Simulation summary

compound & method & remark & result \\
\hline
oxygen on a monolayer of Re on Pt on Re(0001) at -3.8% strain & r2SCAN (our DFT code) & may be unconverged & ΔWF at 1/4 ML coverage 0.01 eV \\
Se for Si in plane 3 (site 4, with 4 Si as neighbours) at a contact of amorphous Ti0.50Si0.50 on Si, sample 14 & DFT-r2SCAN & - & dopant-induced volume change 8.05 Å^3; E$_{res}$ after dopant removal 0.00027 eV; unsigned residual change in volume following dopant removal 0.0031 Å^3 \\
S hopping along Si⁴⁺-O-Si⁴⁺ in amorphous SiO2, model A (across 1: Si-O-Si 119°) & HSE06 (VASP, on relaxed structures) & - & total-energy change for the migration step -0.0569 eV; hopping barrier 0.838 eV \\
B diffusion step along the Si²⁺–O–Si⁴⁺ path across bridge #21 (150° angle at O) at the model B Si(001)–SiO$_{2}$ interface & r2SCAN (VASP, relaxed) & - & total-energy change for the migration step 0.269 eV; hopping barrier 0.269 eV \\
Si-site P at the junction of amorphous Ti$_{0.50}$(Si,Ge)0.50 with Si$_{0.5}$Ge$_{0.5}$ (sample no. 4, layer 4, site no. 2, local environment: 3 Ge, 1 Si) & a tunnelling model on r2SCAN (VASP, relaxed) & - & log10 of the specific contact resistance in Ω cm² -9.40 \\
Σ5(210) GB in Ir & LDA (SIESTA, unrelaxed, basis: double-ζ polarised) & - & RA product 0.4552 fΩ m² \\
Ga_Ge on the film side of the a-Ti$_{0.50}$(Si,Ge)0.50/Si$_{0.5}$Ge$_{0.5}$ interface (site 13, coordinated by 8 Ti and 1 Si, sample 3) & DFT-r2SCAN & - & dopant-induced volume change 0.391 Å^3; E$_{res}$ after dopant removal 0.00083 eV; unsigned residual change in volume following dopant removal 0.083 Å^3 \\
Ru (10$\bar{1}$3) GB with one vacancy at the open site and one at the compressed site & PET-MAD (a learned potential) & - & grain boundary segregation energy per defect -2.25 eV; grain boundary energy 0.627 J m⁻²; excess free volume 0.124 Å \\
S-doped Cu Σ19(116) grain boundary (interstitial site 1 + large-volume substitutional site) with a vacancy at the small-volume site & PET-MAD (a learned potential) & - & grain boundary segregation energy per defect -0.482 eV; excess free volume 1.01 Å \\
S-doped Mo Σ3(110) twist GB (dopant on the small-volume substitutional site) & PET-MAD (a learned potential, grain ang: 18, relaxed ang: 12) & - & grain boundary segregation energy per defect -0.823 eV; excess free volume 0.665 Å \\
the insertion of SiF2 into H3Si-I & OrbMol (a learned potential, on PBE0 structures) & - & well depth of the reactant complex 14.30 kJ mol⁻¹; insertion barrier relative to separated reactants 59.23 kJ mol⁻¹; overall reaction energy -114.96 kJ mol⁻¹ \\
interfacial Bi in -0.5%-strained Si(001)/SiO$_{2}$ (hop path Si⁰→Si³⁺→O, model A, entry #1: r(Si–Si) = 2.39 Å, θ(Si–O–Si) = 118°) & DFT-HSE06 & - & total-energy change for the migration step 0.163 eV; hopping barrier 0.613 eV \\
indium dopant replacing silicon at film site 8, next to 8 Ti and 1 Si atoms, in sample 2 of an amorphous Ti$_{0.62}$Si$_{0.38}$ contact to silicon & r2SCAN (VASP, relaxed, spin orbit: False) & - & segregation energy E$_{seg}$ from the bulk 0.163 eV; shift in the Schottky barrier for electrons 0.0469 eV; dopant-induced volume change 4.73 Å^3 \\
P hopping along Ge(for Si²⁺)-O-Si³⁺ at a Si(001)/SiO2 interface, model B (across 19: Si-O-Si 148°) at -1.2% strain & HSE06 (VASP, on relaxed structures) & - & formation energy with the atom's chemical potential taken in crystalline Si 4.65 eV; total-energy change for the migration step -2.59 eV \\
F-doped Rh Σ11(113) grain boundary (substitution at the loose site) & PET-MAD (a learned potential) & - & grain boundary segregation energy per defect -1.43 eV; excess free volume 0.982 Å \\
O$_{ads}$ on (111)-oriented Ca & PET-MAD (a learned potential) & - & E$_{ads}$(O) at 1/4 ML -6.84 eV; energy of adsorption of additional oxygen from 1/4 up to 1/2 monolayer coverage -6.63 eV; differential O chemisorption energy (1/2 → 1 ML) -6.48 eV; perpendicular O vibrational frequency at 1/4 ML 261 1/cm \\
O/Ag(111) at -2% strain & the mean of r2SCAN and BEEF-vdW & - & E$_{ads}$(O) at 1/4 ML -0.241 eV; energy of adsorption of additional oxygen from 1/4 up to 1/2 monolayer coverage 0.713 eV; differential O chemisorption energy (1/2 → 1 ML) 1.69 eV; ΔWF at 1/4 ML coverage 1.36 eV; perpendicular O vibrational frequency at 1/4 ML 386 1/cm; energy to exchange the top two layers with adsorbed oxygen 0.00 eV atom⁻¹ \\
O2 on Pd(111), with oxygen at 3/8 ML, beside the pair & BEEF-vdW (Quantum ESPRESSO) & - & barrier to O$_{2}$ dissociation 1.2 eV; energy change on dissociative chemisorption of O$_{2}$ 0.24 eV; work function before O$_{2}$ adsorption 6.34 eV \\
interstitial Sn in the amorphous film of an a-Mo$_{0.33}$Si$_{0.67}$/Si contact (site 2, 1 Mo and 7 Si neighbors, sample 3) & PET-MAD (a learned potential, unrelaxed) & - & segregation energy E$_{seg}$ from the bulk 0.731 eV \\
Pt defect of charge +1 migrating via a 125° Si⁴⁺-O-Si⁴⁺ linkage (across linkage 5) in model A of the amorphous SiO$_{2}$ network & r2SCAN (CP2K, on a learned potential's structure) & - & total-energy change for the migration step 0.437 eV; hopping barrier 0.437 eV \\
As hopping along Ge(for Si¹⁺)-O-Si⁴⁺ at a Si(111)/SiO2 interface, model A (across 17: Si-O-Si 139°) at +0.4% strain & PET-MAD (a learned potential) & - & formation energy with the atom's chemical potential taken in crystalline Si 4.00 eV; total-energy change for the migration step 0.382 eV \\
a Σ9(114) grain boundary in Mo with O in hole 3 and O for its roomy atom & PET-MAD (a learned potential) & - & grain boundary segregation energy per defect -1.78 eV; excess free volume 1.20 Å \\
silicon contacted by amorphous Ti$_{0.50}$Si$_{0.50}$ (wide sample 6) with the Si atom at site 5 of plane 1 (first neighbours: 1 Ti, 4 Si) replaced by Ga & r2SCAN (VASP, relaxed) & - & segregation energy E$_{seg}$ from the bulk -1.01 eV; shift in the Schottky barrier for electrons 0.0527 eV; dopant-induced volume change 6.33 Å^3 \\
Si(110)/SiO$_{2}$ interface (model A, ε = +3.2%) with Si hopping via O-Si⁴⁺-O around site 8 (θ(Si-O-Si) = 129°, 153°) & r2SCAN (VASP, on a learned potential's structure) & - & formation energy with the atom's chemical potential taken in crystalline Si 3.48 eV; total-energy change for the migration step -0.432 eV \\
Sb-for-Si substitution in layer 1 of a-Ti$_{0.50}$Si$_{0.50}$/Si interface sample 10 (site 2, NN: 2 Ti + 2 Si) & a tunnelling model on r2SCAN (VASP, unrelaxed) & - & log10 of the specific contact resistance in Ω cm² -9.48 \\
Mo Σ5(310) STGB with C_Mo at the loose site & PET-MAD (a learned potential) & - & grain boundary segregation energy per defect -0.892 eV; excess free volume 0.423 Å \\
oxygen on Mo(110), after 1000 L of O2 at 250 K & PET-MAD (a learned potential) & - & incremental adsorption energy per atom for the last O atoms -4.18 eV; mean ΔE$_{ads}$ per adsorbed O atom -4.70 eV \\
oxidative addition of the H$_{3}$Si–PH$_{2}$ bond to SnH(SiH$_{3}$) & OrbMol (a learned potential, on PBE0 structures) & - & well depth of the reactant complex 77.34 kJ mol⁻¹; insertion barrier relative to separated reactants 39.86 kJ mol⁻¹; overall reaction energy -106.25 kJ mol⁻¹ \\
sample 1 of the contact of amorphous Pt$_{0.50}$Si$_{0.50}$ on silicon with Si replaced by B at plane 4, site 2 (4 Si neighbours) & PET-MAD (a learned potential, unrelaxed) & - & segregation energy E$_{seg}$ from the bulk 0.0575 eV \\
oxygen on Pt(111) at +3% strain & BEEF-vdW (Quantum ESPRESSO) & - & E$_{ads}$(O) at 1/4 ML -1.33 eV; energy of adsorption of additional oxygen from 1/4 up to 1/2 monolayer coverage -0.884 eV; differential O chemisorption energy (1/2 → 1 ML) -0.0194 eV; ΔWF at 1/4 ML coverage 0.22 eV \\
Sb for Si in plane 3 (site 1, with 4 Si as neighbours) at a contact of amorphous Ni0.50Si0.50 on Si, sample 3 & a tunnelling model on HSE06 (VASP, unrelaxed) & - & log10 of the specific contact resistance in Ω cm² -9.35 \\
oxygen on Rh(111) & r2SCAN (VASP, four layers) & - & E$_{ads}$(O) at 1/4 ML -2.08 eV; energy of adsorption of additional oxygen from 1/4 up to 1/2 monolayer coverage -1.71 eV; differential O chemisorption energy (1/2 → 1 ML) -0.769 eV; ΔWF at 1/4 ML coverage 0.60 eV; perpendicular O vibrational frequency at 1/4 ML 484 1/cm \\